DFT results

r²SCAN predicts that LaMnSiH (P4/nmm) has a magnetization M of 0.00 μ_B/atom.